DFT results

Task: estimate the r2SCAN result for Li2ZrCl6 in P-31m.
Answer: net magnetic moment 0.00 μB per atom

Task: estimate the r2SCANh result for La3BiO7 in Cmcm.
Answer: net magnetic moment 0.00 μB per atom

Task: estimate the HSE06 result for InSI in P21/c.
Answer: net magnetic moment 0.00 μB per atom

Task: estimate the r2SCAN result for Sc2NiAs in Amm2.
Answer: net magnetic moment 0.00 μB per atom

Q: What does r2SCANh give for Na2Zn2Si2O7 in Ama2?
A: The net magnetic moment is 0.00 μB per atom.

Q: What does r2SCAN give for Zr2NbGe2 in P4/mbm?
A: The net magnetic moment is 0.00 μB per atom.

Task: estimate the HSEsol result for InI2 in Pnna.
Answer: net magnetic moment 0.00 μB per atom

Task: estimate the HSE06 result for ScAl3N4 in Pmn21.
Answer: net magnetic moment 0.00 μB per atom

Q: What does r2SCAN+D4 give for As2Te in P-3m1?
A: The net magnetic moment is 0.00 μB per atom.

Task: estimate the r2SCAN+rVV10 result for In4Bi3As in Pm-3m.
Answer: net magnetic moment 0.00 μB per atom

Q: What does r2SCAN+U give for RbK2GdV2O8 in P-3m1 (remark: the magnetic order is undecided)?
A: The net magnetic moment is 0.50 μB per atom.

Task: estimate the r2SCAN+rVV10 result for weberite-type Y3TaO7 in C2221.
Answer: net magnetic moment 0.00 μB per atom

Q: What does r2SCAN+rVV10 give for LiSn2Te3 in Immm?
A: The net magnetic moment is 0.00 μB per atom.

Task: estimate the r2SCAN result for Hf3CAs in Cmcm.
Answer: net magnetic moment 0.00 μB per atom

Q: What does r2SCAN+rVV10 give for CdZn3Te4 in P-43m?
A: The net magnetic moment is 0.00 μB per atom.

Task: estimate the r2SCAN result for CaTi2Rh3 in P4/mmm.
Answer: net magnetic moment 0.00 μB per atom